When Ni2In-type strontium fluoride (at 3 gigapascals) is calculated with DFT (PBEsol), the strong optical absorption onset E_onset at 10 μm⁻¹ is 7.593 eV, the R at 589 nm is 5.958 %, the n(589 nm) is 1.646, the 589 nm extinction coefficient is 0.000, the n(193 nm) is 1.851 and the 193 nm extinction coefficient is 0.008. As measured, SrF2 (Fm-3m) at ambient pressure has a refractive index of 1.438 (at 538 nm). When K2Au2ZrTe4 (C222) is calculated with LAK, the strong optical absorption onset E_onset at 10 μm⁻¹ is 1.666 eV, the R at 589 nm is 38.32 %, the n(589 nm) is 3.521, the 589 nm extinction coefficient is 1.547, the n(193 nm) is 1.703 and the 193 nm extinction coefficient is 1.660. When Zn3BeTeS3 (R3m) (ordered, space group Cm, 50% unlike pairs) is calculated with HSE06 hybrid DFT, the strong optical absorption onset E_onset at 10 μm⁻¹ is 4.186 eV, the R at 589 nm is 18.49 %, the n(589 nm) is 2.509, the 589 nm extinction coefficient is 0.000, the n(193 nm) is 3.409 and the 193 nm extinction coefficient is 1.901. When ordered In0.8Al0.2P0.8Sb0.2 (Imm2) (at 4 gigapascals) is calculated with r2SCAN meta-GGA, the strong optical absorption onset E_onset at 10 μm⁻¹ is 2.508 eV, the R at 589 nm is 31.60 %, the n(589 nm) is 3.549 and the 193 nm extinction coefficient is 2.585. We ran r2SCAN meta-GGA on bismuth niobate (BiNbO4) (Cmcm) (constrained to the BiVO4 lattice) and found that its strong optical absorption onset E_onset at 10 μm⁻¹ is 4.050 eV, its R at 589 nm is 15.08 %, its n(589 nm) is 2.270, its 589 nm extinction coefficient is 0.000, its n(193 nm) is 2.411 and its 193 nm extinction coefficient is 1.193. When Sn2BiScSr2O9 (Cmmm) is calculated with DFT (PBEsol), the strong optical absorption onset E_onset at 10 μm⁻¹ is 2.985 eV, the R at 589 nm is 19.38 %, the n(589 nm) is 2.573, the 589 nm extinction coefficient is 0.000, the n(193 nm) is 2.169 and the 193 nm extinction coefficient is 1.250. When CdAu2GeS4 (Pmn2_1) is calculated with DFT (PBEsol), the strong optical absorption onset E_onset at 10 μm⁻¹ is 2.127 eV, the R at 589 nm is 33.23 %, the n(589 nm) is 3.668, the n(193 nm) is 1.891 and the 193 nm extinction coefficient is 1.904. We ran r2SCAN meta-GGA on ordered Cd0.5Hg0.5Se0.75S0.25 (Pm) and found that its strong optical absorption onset E_onset at 10 μm⁻¹ is 1.876 eV, its R at 589 nm is 25.55 %, its n(589 nm) is 2.892, its 589 nm extinction coefficient is 0.625, its n(193 nm) is 1.775 and its 193 nm extinction coefficient is 1.491. When ordered HgSe0.75S0.25 (Pm) is calculated with DFT-LDA, the strong optical absorption onset E_onset at 10 μm⁻¹ is 2.122 eV, the n(589 nm) is 3.978, the 589 nm extinction coefficient is 0.443, the n(193 nm) is 0.937 and the 193 nm extinction coefficient is 1.791. When lead zirconate (PbZrO3) (R-3c) (shear strain of +4.5% between the [1-100] and [0001] directions) is calculated with revTPSS, the strong optical absorption onset E_onset at 10 μm⁻¹ is 3.433 eV, the R at 589 nm is 21.96 %, the n(589 nm) is 2.764, the 589 nm extinction coefficient is 0.000, the n(193 nm) is 2.418 and the 193 nm extinction coefficient is 2.131. Experiment gives unstrained PbZrO3 (Pbam) a refractive index of 2.16 (at 589 nm, least principal value). When alpha-germanium monosulfide (shear strain of +1.8% between the [010] and [001] directions) is calculated with DFT-LDA, the strong optical absorption onset E_onset at 10 μm⁻¹ is 1.830 eV, the R at 589 nm is 44.13 %, the n(589 nm) is 4.660, the n(193 nm) is 1.234 and the 193 nm extinction coefficient is 2.466. Measurements on unstrained GeS (Pnma) find a refractive index of 3.5 (single crystal, 298 K, zero-frequency limit, electronic part only). We ran r2SCAN meta-GGA on TiAl2BaO6 (R-3) (constrained to the BaAl2HfO6 lattice) and found that its strong optical absorption onset E_onset at 10 μm⁻¹ is 3.769 eV, its R at 589 nm is 10.68 %, its n(589 nm) is 1.971, its 589 nm extinction coefficient is 0.000, its n(193 nm) is 2.222 and its 193 nm extinction coefficient is 0.790. When Al3InBP5 (R3m) (constrained to the InAl3BAs5 lattice) is calculated with HSE06 hybrid DFT, the strong optical absorption onset E_onset at 10 μm⁻¹ is 2.938 eV, the R at 589 nm is 26.58 %, the n(589 nm) is 3.124, the 589 nm extinction coefficient is 0.111, the n(193 nm) is 1.864 and the 193 nm extinction coefficient is 2.921. We ran r2SCAN+D3(BJ) on HfPtSSe3 (Cm) and found that its strong optical absorption onset E_onset at 10 μm⁻¹ is 1.398 eV, its R at 589 nm is 41.14 %, its n(589 nm) is 3.764, its 589 nm extinction coefficient is 1.698, its n(193 nm) is 1.952 and its 193 nm extinction coefficient is 1.791. When BiAlTe (Pnma) is calculated with HSE06 hybrid DFT, the strong optical absorption onset E_onset at 10 μm⁻¹ is 2.156 eV, the R at 589 nm is 38.07 %, the n(589 nm) is 4.183, the 589 nm extinction coefficient is 0.390, the n(193 nm) is 1.193 and the 193 nm extinction coefficient is 2.196. We ran DFT (PBEsol) on VCdZnN3 (Cm) and found that its strong optical absorption onset E_onset at 10 μm⁻¹ is 1.986 eV, its R at 589 nm is 37.41 %, its n(589 nm) is 4.023, its 589 nm extinction coefficient is 0.692, its n(193 nm) is 1.607 and its 193 nm extinction coefficient is 1.806.